DFT results

compound; space group; system; functional; result
wurtzite LiBr; P63mc; -; LDA; conduction-band effective mass 0.38 m₀
SnAl2CdO6; P-3m1; (0001) in-plane biaxial strain of -1%; r2SCAN+D3(BJ); "E_strain 1.488 meV per atom; average in-plane stress (σxx + σyy)/2 (tensile > 0) -2.376 GPa"
Al3Tl2In2Sb7; R3m; -; PBEsol; enthalpy of formation 0.00 eV atom⁻¹
CaSr2BN3; P4/mmm; -; HSE06; calculated bandgap 1.70 eV
Pt2SnHfS8; P2/m; (001) in-plane biaxial strain of +1%; r2SCAN+rVV10; "near-Fermi-level density of states (DOS, window half-width ≈ 0.4 eV) 0.186 states/eV per atom; E_strain 2.517 meV per atom; average in-plane stress (σxx + σyy)/2 (tensile > 0) 1.848 GPa"
Hf2N2Se; P63/mmc; (0001) in-plane biaxial strain of +1.6%; mBJ; mh* (harmonic average over directions) 0.486 m₀
Ni5Fe2Co; Cmmm; -; r²SCAN; "near-Fermi-level density of states (DOS, window half-width ≈ 0.2 eV) 0.500 states/eV per atom; electron spin polarization in an energy window around EF -48.15 %; maximum spin magnetic moment on a single atom 3.028 μ_B"
Ca4H6BrCl; C2/m; -3% [010] uniaxial strain; PBEsol; calculated bandgap 1.33 eV